DFT (LDA) run on polar Pca2₁ Hf0.5Zr0.5O2 containing Ca on 3.12% of cation sites together with compensating O-site vacancies on 1.56% of O sites, (111) growth plane, +2% biaxial strain, disorder represented by a single quasi-random Zr16Hf15CaO63 supercell (remark: not checked against measurements) finished: calculated bandgap (counting any defect levels) = 3.53 eV
DFT-r2SCAN run on Ca-Zr co-doped h-BN-like GaN (25% Ca, 25% Zr of cation sites), constrained to be planar, unstressed, disorder represented by a single Ga24Ca12Zr12N48 quasirandom cell (remark: not checked against measurements) finished: energy referenced to the wurtzite polymorph = 136.0 meV per formula unit